First-principles data

We ran transition-state theory on r2SCAN+rVV10 on the reaction OH* + PhPO3H2 → C6H6O3P* + H2O (PhPO3H2 = phenylphosphonic acid) on amorphous SiO$_2$ surface with an OH density of 4.1 nm⁻² (lateral cell area 1.45 nm², under 10 Pa of gas) (remark: not checked against measurements; one patch of a glass that a learned potential made; the slab has a lower form) and found that its −k$_B$ d ln k$_{des}$/d(1/T) of the gaseous product at 250 °C is 0.60 eV, its lg(A/s⁻¹), desorption of the gaseous product, T = 250 °C is 15.3 and its lg(k$_{des}$/s⁻¹) for gaseous product desorption, T = 250 °C is 9.6.